Computed values

LaRhPdSbAs, (100) film, thickness ≈ 9 Å, indices referred to the ordered cell, Ni substituted for the outermost Rh by r²SCAN -> calculated energy band gap 0.0 eV
AcScTeO6 (#149) by HSE -> calculated energy band gap 4.9 eV
V2Ir3Al(110) slab (#123), film 3.9 angstroms in thickness by GGA-PBEsol -> calculated energy band gap 0.0 eV
Ag3Al (#15) by HSE -> calculated energy band gap 0.0 eV
Zr2RuZn(110) slab (#123), film 4.6 angstroms in thickness by HSE -> calculated energy band gap 0.0 eV
SnS (#19) by HSE -> calculated energy band gap 1.8 eV [expt.: SnS (phase not stated): band gap 1.11 eV (77 K, optical absorption)]
Cd2MgZnO4 (#1) by r²SCAN -> calculated energy band gap 1.0 eV
Ca2VO4, (010) film, thickness ≈ 14 Å, indices referred to the ordered cell, Sr substituted for the outermost Ca by r²SCAN -> calculated energy band gap 1.0 eV
CdHg2S3 (#119) by HISS+SOC -> calculated energy band gap 1.3 eV
V5Se2S2 (C2/m), (001) surface, 6.4 Å film by r²SCAN+D3(BJ) (remark: doubtful) -> calculated energy band gap 0.0 eV
CdZn2SSe2 (#21) by optPBE-vdW -> calculated energy band gap 0.4 eV
Cs2In2As2O (C2/m), (010) surface, 4.3 Å film by HSE -> calculated energy band gap 1.4 eV